Calculated properties

| crystal | symmetry | theory | absorptive part ε2 of the interband dielectric function averaged from 800 to 2500 nm |
|---|---|---|---|
| PaSc₂Os₃ | P-3m1, trigonal | DFT-r2SCAN | 23 |
| MgAg₁₂In₃ | P4/mmm, tetragonal | DFT-r2SCAN | 24 |
| Ag₅Au₂Te₄ | C2/m, monoclinic | r2SCAN+rVV10 | 7.0 |
| YPdP | P6₃/mmc, hexagonal | DFT-r2SCAN | 8.8 |
| UCo₂Si₂ | I4/mmm, tetragonal | DFT-r2SCAN | 24 |
| HfCoAl | P-62m, hexagonal | DFT-r2SCAN | 23 |
| Sc₂HfZn₃ | P4/mmm, tetragonal | DFT-r2SCAN | 20 |
| La4SiSbS2 | P2/m | r2SCAN+rVV10 | 5.7 |